Computed values

compound & symmetry & case & functional & substitution energy [eV] \\
\hline
ZnMg$_{5}$O$_{6}$ & R32 & H replacing O (site 1 of 3), 1 of 24 replaced & MACE-MPA-0 (machine-learned potential) & 5.30 \\